Simulation summary

| Formula | System | Theory | Remark | log10(k/s⁻¹) at 100 °C | log10(k/s⁻¹) at 200 °C | log10(k/s⁻¹) at 300 °C | log10(k/s⁻¹) at 400 °C |
|---|---|---|---|---|---|---|---|
| amorphous SiO2 with a surface OH concentration of 4.1 per nm² | reaction O-H* + O-SiMe2Cl* → (O)2SiMe2* + HCl (later ligand exchange; following O-H* + SiMe2Cl2 → O-SiMe2Cl* + HCl; the grafted Si is bonded to one O of the surface), 1.45 nm² cell | transition-state theory on ωB97M-V//r2SCAN+rVV10 | r2SCAN+rVV10 missed its lab check on barriers; one patch of a glass that a learned potential made | -5.9 | -2.2 | 0.2 | 1.9 |